First-principles data

At the DFT-PBE level, wurtzite beryllium oxide shows a calculated electronic band gap of 7.47 eV. Experiment gives it a band gap of 10.59 eV (ground-state structure, not zinc-blende; at Γ).
At the PET-OMAD-S (machine-learned potential) level, Ru₃Ag [P4/mmm, tetragonal] shows a cell volume per atom of 14.2 Å^3/atom.
At the optB88-vdW level, B1 calcium selenide shows a cell volume per atom of 26.0 Å^3/atom.
At the DFT-PBE level, SrGaSiH [P3m1] shows a calculated direct band gap of 1.221 eV.
At the DFT-r2SCAN level, gamma-MoC [P-6m2] (at 5 GPa) shows a cell volume per atom of 10.2 Å^3/atom.
At the DFT-r2SCAN level, VNbCN [P3m1, trigonal] shows a formation energy from the elements of -0.85 eV per atom.
At the DFT-PBE level, CsCl-type TaMo (on the lattice of WMo) shows a DOS near E_F (about ±0.2 eV) of 0.551 states/eV per atom, a Fermi velocity averaged over the Fermi surface of 8.458 10⁵ m/s, a Hill shear modulus of 98.89 GPa, an aggregate Young's modulus Y (VRH) of 265.8 GPa, a C11 of 457.9 GPa and a C12 of 197.2 GPa.
According to DFT-PBEsol, Mg4TlAg3 [Im-3m] has a DOS near E_F (about ±0.4 eV) of 0.274 states/eV per atom, a Hill shear modulus of 22.49 GPa, an aggregate Young's modulus Y (VRH) of 60.41 GPa, a maximum phonon frequency at Γ (simulation cell) of 265.0 1/cm, an enthalpy of mixing ΔH_mix from the Pm3̄m end members MgTl and MgAg of 32.16 meV atom⁻¹ and an isotropic Poisson ratio (VRH) of 0.343.
According to PET-OMat-S (machine-learned potential), HfSnTiN3 [I4mm] has a C44 of 67.05 GPa, an isotropic Poisson ratio (VRH) of 0.245, a v_L (polycrystal) of 5.508 km s⁻¹, an isotropic aggregate V_S of 3.200 km s⁻¹ and a Debye temperature Θ_D from the average sound velocity of 462.3 K.
According to DFT-PBEsol, Zn₂SSe [P3m1, trigonal] (+0.8% biaxial strain in the (0001) plane) has a bulk modulus of 68 GPa.
According to DFT-PBEsol, L12 ScPd₃ (remark: without LO-TO splitting) has a highest phonon wavenumber at q = 0 (without LO–TO splitting) of 216 1/cm.
According to DFT-r2SCAN, RuVN₂ [P6̄m2, hexagonal] has a DOS near E_F (about ±0.2 eV) of 0.718 states/eV per atom, a Fermi velocity averaged over the Fermi surface of 3.263 10⁵ m/s, a direction-averaged Drude plasma frequency of 5.073 eV, a Drude plasma frequency for light polarized in the basal plane of 4.874 eV, a c-axis Drude plasma frequency of 5.451 eV and an orientationally averaged ρλ figure of merit of 7.239 10⁻¹⁶ Ω m².